Formula, Space group, experimental value, Functional, Result
hexagonal potassium bismuthide, "P6_3/mmc, No. 194", -, G₀W₀@r2SCAN (with r2SCAN's spin-orbit coupling added), "calculated direct bandgap Eg,dir (G0W0 with SOC) 0.36 eV; calculated offset of the smallest direct gap above the band gap in G0W0 with SOC 0.00 eV"
tetragonal lead(II) iodide, "I4/mcm, No. 140", "PbI2 (CdI2 type, P-3m1): formation enthalpy = -41.92 kcal/mol (298 K)", PBE, enthalpy of formation -0.49 eV per atom
monoclinic Sn2LuLiN4, "P2/m, No. 10", -, HSE06, calculated energy band gap 2.78 eV
CrAsS4, P2/m, -, PBE, ρ 3.09 g cm⁻³; crystal binding energy relative to isolated atoms 3.53 eV per atom; D(EF) 0.26 per eV per atom
monoclinic AgMgLiC4, "P2/c, No. 13", -, r2SCAN, magnetization M 0.00 Bohr magnetons per atom
orthorhombic MoPdCsF6, "Imma, No. 74", -, r2SCAN+U, largest atomic magnetic moment 1.69 μ_B; saturation magnetization 0.07 T; magnetic energy difference ΔE = E_other − EFM (lowest-energy other order) -49 meV per magnetic atom
NaLi5O3, Imm2, -, r2SCAN, cell volume per atom 9.2 Å³ per atom
CsLuHf2O6, Immm, -, r2SCAN+rVV10, enthalpy of formation -3.52 eV per atom
rhombohedral VTaFe2O6, "R3, No. 146", -, r2SCAN, enthalpy of formation -2.26 eV per atom
W2Ru5B3, Cmc21, -, r2SCAN, bulk modulus 323 GPa
orthorhombic Ni2BaAs4, "Immm, No. 71", -, r2SCAN, cell volume per atom 21.1 Å³ per atom
orthorhombic PdRhEu2, "Pmma, No. 51", -, r2SCAN, enthalpy of formation -0.53 eV per atom
tetragonal NiLi2Ge, "I4/mmm, No. 139", -, r2SCAN, ρ 4.77 g cm⁻³; crystal binding energy relative to isolated atoms 3.13 eV per atom; D(EF) 0.41 per eV per atom
KPtAs, P213, -, r2SCAN, ρ 6.86 g cm⁻³; crystal binding energy relative to isolated atoms 3.79 eV per atom; D(EF) 0.19 per eV per atom
rhombohedral AlSi4C4N, "R3m, No. 160", -, r2SCAN, r2SCAN high-frequency relative permittivity 6.06
orthorhombic CrBaHO2, "Cmcm, No. 63", -, PBE, calculated Eg^dir 0.95 eV